Simulation summary

At the r2SCAN+U level, Mn4FeO8 [C2/m] shows an effective mass of electrons of 0.93 m0.
According to r2SCAN+U, F2 Fe1 [C2/m, monoclinic] has a hole effective mass along b of 17 m0.
According to r2SCAN, Bi1 Fe1 Se1 [P21/c, monoclinic] has a number of electrons in occupied 4p states per Se atom of 4.6 and a barycentre of the filled part of the Se 4p band referenced to the Fermi energy of -4.18 eV.
At the r2SCAN level, Ag2 Bi1 Sc1 Se4 [P2/m, monoclinic] shows an avg. Bader vol. (Ag) of 19.8 Å^3, an avg. Bader vol. (Bi) of 22.7 Å^3, an avg. Bader vol. (Sc) of 11.3 Å^3 and an avg. Bader vol. (Se) of 28.6 Å^3.
According to r2SCAN, Ge1 Pt2 Si1 Y1 [P4/nmm, tetragonal] has a modulus of rigidity of 32.9 GPa, a Young's modulus (Y) of 92.0 GPa, a Poisson ratio (ν) of 0.40, a density of 10.8 g cm⁻³, a bulk modulus B of 152 GPa and a universal anisotropy index A^U of 1.6.
At the r2SCAN+rVV10 level, Rb2AgVSe4 [Fddd] shows a modulus of rigidity of 8.5 GPa, a Young's modulus (Y) of 22.2 GPa, a Poisson ratio (ν) of 0.31, a density of 4.45 g cm⁻³, a bulk modulus B of 19.0 GPa and a universal anisotropy index A^U of 2.0.
According to r2SCAN, Ag6 Al3 Ga2 [R-3m, rhombohedral] has a mean net atomic charge of Ag from Bader analysis of -0.42 e, a mean net atomic charge of Ga from Bader analysis of 0.12 e and a mean net atomic charge of Al from Bader analysis of 0.75 e.
At the r2SCAN level, Ir3 Ni1 [P4/mmm, tetragonal] shows an imaginary part of the dielectric constant due to interband transitions at 0.5 eV of 175, an imaginary part of the dielectric constant due to interband transitions at 0.75 eV of 107, an imaginary part of the dielectric constant due to interband transitions at 1 eV of 68, an imaginary part of the dielectric constant due to interband transitions at 1.25 eV of 56, an imaginary part of the dielectric constant due to interband transitions at 1.5 eV of 45 and an imaginary part of the dielectric constant due to interband transitions at 2 eV of 34.
According to r2SCAN, Ni3Si2 [Fdd2] has a lightness (L*) of 77, a color coordinate a* of 2, a yellowness (b*) of 2 and a C* of 3.
According to r2SCAN shifted to the HSE06 gap, Pt1 S1 Si1 [Pca21, orthorhombic] has a theoretical absorption threshold measured from the band-gap energy of 0.50 eV, a threshold energy for direct absorption of 10 per micrometer of 2.49 eV, an absorption coefficient at 589 nm from direct transitions of 0.00 per μm and a theoretical maximum power conversion efficiency of a 0.5 μm thick solar cell from direct absorption of 12.1 %.
At the r2SCAN level, Ge1 Mn8 [Fmmm, orthorhombic] shows a net magnetic moment μ of 0.0 μB per atom.
At the r2SCAN + SOC level, C2H10Ga2Ge4N2O12 [P-1, triclinic] shows a valence-band spin splitting of 0.00 meV, a spin-splitting parameter α of the valence band of 0.00 eV Å, a magnitude of the conduction-band spin splitting of 0.00 meV and a conduction band spin splitting parameter αc of 0.00 eV Å.
According to r2SCAN, Al4 Au1 Sc5 [P4/mmm, tetragonal] has a real part of the dielectric function at 633 nm of -2.5 and an imaginary dielectric function ε2(633 nm) of 24.
According to r2SCAN+U, Ba1 Co4 O7 Y1 [Cmc21, orthorhombic] has a density of 5.34 g cm⁻³.
According to r2SCAN, Co1 Fe2 Pt1 [P4/mmm, tetragonal] has a minimum iron–cobalt bond distance d_min of 2.46 Å and a minimum iron–platinum bond distance d_min of 2.66 Å.
According to r2SCAN, SrCa3N2I2 [P3m1] has an electron effective mass for density of states calculations of 1.8 m0, an electron effective density of states (Nc) at 300 K of 6.1e+19 cm⁻³, an energy separation to the next conduction band of 0.15 eV, an effective mass of a hole (m*h) of 12 m0, a density of states effective mass of holes of 12 m0 and an effective valence band density of states (300 K) of 1e+21 cm⁻³.